{"formula": "Nb3WV2C6", "sg": "Pm", "case": "neutral Va_C defect (site 5 of 6), 24-atom cell", "xc": "DFT (PBEsol)", "average DOS within approximately ±0.4 eV of the Fermi level [states/eV per atom]": 0.415}
{"formula": "ScAgZn2", "sg": "Fm-3m", "xc": "AM05", "average DOS within approximately ±0.4 eV of the Fermi level [states/eV per atom]": 0.377}
{"formula": "Sc4InC2S", "sg": "P-6m2", "case": "neutral N_i defect, 32-atom cell", "xc": "MS-PBEl", "average DOS within approximately ±0.4 eV of the Fermi level [states/eV per atom]": 0.286}
{"formula": "HfNi2Ru4Zn", "sg": "Amm2", "xc": "WC", "average DOS within approximately ±0.4 eV of the Fermi level [states/eV per atom]": 0.977}
{"formula": "YScAg4", "sg": "Cmmm", "case": "neutral Sc_Ag defect (next to 5 Ag, 3 Sc and 2 Y), 36-atom cell", "xc": "r²SCAN+D3(BJ)-ATM", "average DOS within approximately ±0.4 eV of the Fermi level [states/eV per atom]": 0.494}
{"formula": "Sc2Ag3Ga2", "sg": "C2/m", "case": "Zn_Ga defect, 1 in 8", "xc": "HSE06 hybrid DFT", "average DOS within approximately ±0.4 eV of the Fermi level [states/eV per atom]": 0.448}
{"formula": "Yb3Si5", "sg": "P31m", "case": "In substituting for Si (3-fold site), 1 in 15", "xc": "optB86b-vdW", "remark": "doubtful", "average DOS within approximately ±0.4 eV of the Fermi level [states/eV per atom]": 0.417}
{"formula": "ScNi4Au", "sg": "F-43m", "case": "neutral Ni_Au defect, 24-atom cell", "xc": "r²SCAN+rVV10", "average DOS within approximately ±0.4 eV of the Fermi level [states/eV per atom]": 0.969, "near-EF spin polarization [%]": -46.27, "net spin magnetization integrated over the cell [μ_B]": 6.147, "maximum local spin moment [μ_B]": 0.901}
{"formula": "Ga6NAs4Sb", "sg": "Cm", "case": "neutral H interstitial, 36-atom cell", "xc": "r²SCAN+D3(BJ)", "average DOS within approximately ±0.4 eV of the Fermi level [states/eV per atom]": 0.082}
{"formula": "ScZrPd6", "sg": "P4/mmm", "case": "Hf substituting for Zr, 1 in 4", "xc": "r2SCAN meta-GGA", "remark": "doubtful", "average DOS within approximately ±0.4 eV of the Fermi level [states/eV per atom]": 0.304}
{"formula": "MnIr7", "sg": "I4/mmm", "xc": "DFT (PBEsol)", "average DOS within approximately ±0.4 eV of the Fermi level [states/eV per atom]": 0.949, "maximum local spin moment [μ_B]": 2.754}
{"formula": "Mo3VSe8", "sg": "Pmm2", "case": "S substituting for Se (site 2 of 4), 3.12% S", "xc": "rVV10", "average DOS within approximately ±0.4 eV of the Fermi level [states/eV per atom]": 0.386}
{"formula": "ScGeTe3", "case": "Se_Te defect (next to 3 Ge and 3 Sc) in a sheet, 1 in 12", "xc": "DFT (PBEsol)", "average DOS within approximately ±0.4 eV of the Fermi level [states/eV per atom]": 0.450}
{"formula": "Ti3InN", "sg": "Cmmm", "case": "As_N defect, 1 in 6", "xc": "r²SCAN+SOC", "average DOS within approximately ±0.4 eV of the Fermi level [states/eV per atom]": 0.657}
{"formula": "Mg3Ag3Sn", "sg": "P63/m", "case": "neutral Va_Mg defect, 28-atom cell", "xc": "r2SCAN meta-GGA", "average DOS within approximately ±0.4 eV of the Fermi level [states/eV per atom]": 0.276}
{"formula": "Y2Ni3IrGe4", "sg": "P-4m2", "case": "neutral Va_Ni defect (4-fold site), 30-atom cell", "xc": "HISS", "average DOS within approximately ±0.4 eV of the Fermi level [states/eV per atom]": 0.307}